Simulation summary

Crystal  Space group  Functional  Result
LiNi4Cd  F-43m  DFT (r2SCAN)  Drude plasma energy ħΩ_p 4.29 eV; rms electron group velocity at E_F 3.98 ×10⁵ m/s; ρ_0λ product 11.5 ×10⁻¹⁶ Ω m²; degree of spin polarization of the current 6 %
LaFe2GeSi  I4mm  DFT (r2SCAN)  Drude plasma energy ħΩ_p 3.55 eV; rms electron group velocity at E_F 4.53 ×10⁵ m/s; ρ_0λ product 21.6 ×10⁻¹⁶ Ω m²; lowest Drude plasma frequency 3.36 eV; maximum Drude plasma frequency 3.89 eV; ρ × λ (best axis) 20.3 ×10⁻¹⁶ Ω m²